Simulation summary

With RPBE, we obtain for Ti on Co's site in B20 CoSi in P213 (remark: not checked against measurements) a relaxation volume ΔV$_{rel}$ of 10.1 Å^3, a solute local moment of 0.0 μB, a difference in total spin moment between the defective and perfect supercells, M(defect) − M(perfect) of 0.0 μB, a rate of change of formation energy with (001) in-plane biaxial tensile strain of -158 meV/% and a ∂E$_{form}$/∂ε for [100] uniaxial loading with free lateral relaxation, tensile strain positive of -57 meV/%.
With r2SCAN, we obtain for an arsenic–vacancy defect pair (AsGe–VGe) in rutile germanium(IV) oxide in P4$_{2}$/mnm, No. 136 (charge-state-specific ground-state geometry) (remark: not checked against measurements) a V$_{rel}$ (q = -3, E$_{F}$ = VBM) of 6.4 Å^3, a relaxation volume (charge state -3, electron reservoir at the CBM) of -18.3 Å^3, a slope of defect formation energy vs. (001) biaxial tensile strain, charge state -3, Fermi level at VBM of -189 meV/% and a formation energy strain slope, uniaxial tension ∥ [100], q = -3, E$_{F}$ − E$_{VBM}$ = 0 of -50 meV/%.
Calculations on nickel at the gallium position (NiGa) in wurtzite gallium mononitride in P6$_{3}$mc, No. 186 (charge-state-specific ground-state geometry) with HSE06 (remark: not checked against measurements) yield a defect relaxation volume for q = 0 of -0.7 Å^3, a strain derivative of the formation energy in charge state 0 under tensile biaxial strain in the (001) plane of 15 meV/% and a dE_f/dε (uniaxial stress ∥ [100], tensile ε > 0, q = 0) of 5 meV/%.
With HSE06, we obtain for germanium at the hafnium position (GeHf) in hafnium zirconate in Pc, No. 7 (ordered alloy, lowest-energy configuration for each charge state) (remark: not checked against measurements) a defect relaxation volume for q = 0 of -1.0 Å^3, a strain derivative of the formation energy in charge state 0 under tensile biaxial strain in the (001) plane of -6 meV/% and a dE_f/dε (uniaxial stress ∥ [100], tensile ε > 0, q = 0) of -57 meV/%.
Calculations on a tungsten–fluorine defect pair (W$_{In}$–F$_{i}$) in indium gallium zinc oxide in P2/m, No. 10 (ordered cations, ground-state configuration in each charge state) with DD-r2SCAN (remark: not checked against measurements) yield a V$_{rel}$ (q = +1, E$_{F}$ = VBM) of 7.2 Å^3 and a relaxation volume (charge state +1, electron reservoir at the CBM) of 10.9 Å^3.
With r2SCAN, we obtain for W on Si's site in Ni2Si in Pnma a defect relaxation volume (192-site supercell) of 6.2 Å^3, a separation between the defect atom and its nearest Ni neighbour of 2.40 angstrom, a W defect-atom offset from the site center, Δr of 0.17 angstrom and a QTAIM charge of the W defect atom of 0.82 e.
With DD-r2SCAN, we obtain for bromine at the oxygen position (BrO) in bixbyite diindium trioxide (charge-state-specific ground-state geometry) (remark: not checked against measurements) a V$_{rel}$ (q = +2, E$_{F}$ = VBM) of 17.4 Å^3 and a relaxation volume (charge state +2, electron reservoir at the CBM) of 28.8 Å^3.
Calculations on a fluorine–vacancy defect pair (FO–VO) in α-quartz silicon(IV) oxide in P3$_{2}$21, No. 154 (charge-state-specific ground-state geometry) with DD-r2SCAN (remark: not checked against measurements) yield a V$_{rel}$ (q = +1, E$_{F}$ = VBM) of -14.9 Å^3, a relaxation volume (charge state +1, electron reservoir at the CBM) of 5.8 Å^3, a slope of defect formation energy vs. (001) biaxial tensile strain, charge state +1, Fermi level at VBM of 66 meV/%, a strain derivative of the defect formation energy for uniaxial stress along [100] (tensile strain positive), charge state +1, E$_{F}$ at the VBM, minimum over defect orientations of 2 meV/% and a max ∂E$_{form}$/∂ε for [100] uniaxial stress, tension positive, maximum taken over orientations, charge state q = +1, ε$_{F}$ = VBM of 62 meV/%.
Calculations on hydrogen at an interstitial site (H$_{i}$) in copper dialuminide in I4/mcm, No. 140 (a further low-energy defect structure, 2 Al adjacent to the H atom, which lies 1.40 Å from the closest ideal Al site) with r2SCAN (remark: rough, from a coarse k-mesh) yield a relaxation volume ΔV$_{rel}$ of 5.2 Å^3.
With r2SCAN, we obtain for Ru on Al's site in RuAl in Pm-3m a defect relaxation volume (108-site supercell) of 2.4 Å^3, a net atomic charge of antisite Ru from Bader analysis of 0.07 e and a m_Ru (antisite) of 1.42 μB.
Calculations on nickel at an interstitial site (Ni$_{i}$) in monoclinic gallium sesquioxide (at the energy minimum of the migration path) with r2SCAN (remark: a rival form or path lies close; not checked against measurements) yield a V$_{rel}$ (q = +1, E$_{F}$ = VBM) of 10.9 Å^3 and a relaxation volume (charge state +1, electron reservoir at the CBM) of 18.1 Å^3.
With PBEsol, we obtain for substitutional lithium (LiTi) in alpha-titanium (remark: this method missed its lab check) a relaxation volume ΔV$_{rel}$ of -2.0 Å^3, a rate of change of formation energy with (001) in-plane biaxial tensile strain of 19 meV/% and a ∂E$_{form}$/∂ε for [100] uniaxial loading with free lateral relaxation, tensile strain positive of 5 meV/%.
Calculations on a germanium–vacancy defect pair (GeAl–VAl) in wurtzite aluminium nitride (charge-state-specific ground-state geometry) with r2SCAN (remark: not checked against measurements) yield a defect relaxation volume for q = 0 of 3.6 Å^3, a strain derivative of the formation energy in charge state 0 under tensile biaxial strain in the (001) plane of -82 meV/%, a strain derivative of the defect formation energy for uniaxial stress along [100] (tensile strain positive), charge state 0, minimum over defect orientations of -40 meV/% and a strain sensitivity of the defect formation energy under [100] uniaxial tensile stress, signed maximum over orientations (q = 0) of -9 meV/%.
With DD-r2SCAN, we obtain for a silicon–vacancy defect pair (SiAl–VAl) in alpha-aluminum(III) oxide in R$\bar{3}$c, No. 167 (charge-state-specific ground-state geometry) (remark: not checked against measurements) a V$_{rel}$ (q = -2, E$_{F}$ = VBM) of 0.5 Å^3, a relaxation volume (charge state -2, electron reservoir at the CBM) of -15.6 Å^3, a slope of defect formation energy vs. (001) biaxial tensile strain, charge state -2, Fermi level at VBM of -81 meV/% and a formation energy strain slope, uniaxial tension ∥ [100], q = -2, E$_{F}$ − E$_{VBM}$ = 0 of -29 meV/%.
Calculations on an arsenic–boron defect pair (AsSi–BSi) in elemental silicon-I (charge-state-specific ground-state geometry) with r2SCAN yield a defect relaxation volume for q = 0 of -15.2 Å^3, a strain derivative of the formation energy in charge state 0 under tensile biaxial strain in the (001) plane of 116 meV/%, a strain derivative of the defect formation energy for uniaxial stress along [110] (tensile strain positive), charge state 0, minimum over defect orientations of 52 meV/% and a strain sensitivity of the defect formation energy under [110] uniaxial tensile stress, signed maximum over orientations (q = 0) of 57 meV/%.
With r2SCAN, we obtain for interstitial C in RuSi in Pm-3m (most stable site, C next to 2 Si and 4 Ru) (remark: rough, from a coarse k-mesh) a relaxation volume ΔV$_{rel}$ of 11.0 Å^3.
With r2SCAN, we obtain for a native nickel interstitial (Ni$_{i}$) in Ni$_{5}$Al$_{3}$ in Cmmm, No. 65 (Ni-Ni split interstitial at Ni site, oriented near ⟨001⟩, cell with a < b) a defect relaxation volume (128-site supercell) of 18.8 Å^3.
Calculations on diffusion of interstitial carbon in OsAl in Pm$\bar{3}$m, No. 221 (at the highest-energy saddle point for 3D diffusion, C coordinated by 2 Os and 2 Al) with r2SCAN (remark: rough, from a coarse k-mesh) yield a relaxation volume ΔV$_{rel}$ of 10.7 Å^3.
Calculations on diffusion of interstitial oxygen in cobalt monoaluminide in Pm$\bar{3}$m, No. 221 (at the highest-energy saddle point for 3D diffusion, O coordinated by 2 Al and 4 Co) with r2SCAN (remark: run without spin, though r2SCAN would give the crystal moments; rough, from a coarse k-mesh) yield a relaxation volume ΔV$_{rel}$ of 11.2 Å^3.
Calculations on an oxygen–oxygen defect pair (OC–OC) in 4H-carborundum (charge-state-specific ground-state geometry) with HSE06 (remark: not checked against measurements) yield a V$_{rel}$ (q = -1, E$_{F}$ = VBM) of 2.8 Å^3, a relaxation volume (charge state -1, electron reservoir at the CBM) of 2.4 Å^3, a slope of defect formation energy vs. (001) biaxial tensile strain, charge state -1, Fermi level at VBM of -5 meV/%, a strain derivative of the defect formation energy for uniaxial stress along [100] (tensile strain positive), charge state -1, E$_{F}$ at the VBM, minimum over defect orientations of -8 meV/% and a max ∂E$_{form}$/∂ε for [100] uniaxial stress, tension positive, maximum taken over orientations, charge state q = -1, ε$_{F}$ = VBM of 4 meV/%.
Calculations on Ag on Sn's site in rutile SnO2 in P42/mnm (in its lowest form at each charge) with r2SCAN (remark: not checked against measurements) yield a V$_{rel}$ (q = +1, E$_{F}$ = VBM) of -3.0 Å^3, a relaxation volume (charge state +1, electron reservoir at the CBM) of 5.6 Å^3, a slope of defect formation energy vs. (001) biaxial tensile strain, charge state +1, Fermi level at VBM of 69 meV/% and a formation energy strain slope, uniaxial tension ∥ [100], q = +1, E$_{F}$ − E$_{VBM}$ = 0 of 14 meV/%.
With HSE06, we obtain for a fluorine–vacancy defect pair (FO–VHf) in monoclinic hafnium(IV) oxide in P2$_{1}$/c, No. 14 (charge-state-specific ground-state geometry) (remark: not checked against measurements) a V$_{rel}$ (q = -3, E$_{F}$ = VBM) of 7.5 Å^3, a relaxation volume (charge state -3, electron reservoir at the CBM) of 7.4 Å^3, a slope of defect formation energy vs. (001) biaxial tensile strain, charge state -3, Fermi level at VBM of -192 meV/% and a formation energy strain slope, uniaxial tension ∥ [100], q = -3, E$_{F}$ − E$_{VBM}$ = 0 of -158 meV/%.
Calculations on Y on Ni's site in MnP-type NiSi in Pnma with RPBE (remark: not checked against measurements) yield a relaxation volume ΔV$_{rel}$ of 23.1 Å^3, a rate of change of formation energy with (001) in-plane biaxial tensile strain of -105 meV/% and a ∂E$_{form}$/∂ε for [100] uniaxial loading with free lateral relaxation, tensile strain positive of -20 meV/%.
With PBEsol, we obtain for the titanium–vacancy pair (TiAg–VAg) in fcc metallic silver (at the energy minimum of the migration path) (remark: a rival form or path lies close; this method missed its lab check) a relaxation volume ΔV$_{rel}$ of -5.6 Å^3.